First-principles data

* In0.25Ga0.75As/ZnS0.0625Se0.9375 on In0.25Ga0.75As(110): HSE06 + SOC VBM of In0.25Ga0.75As relative to ZnS0.0625Se0.9375 0.938 eV, theoretical Eg(In0.25Ga0.75As) 0.880 eV, theoretical Eg(ZnS0.0625Se0.9375) 2.10 eV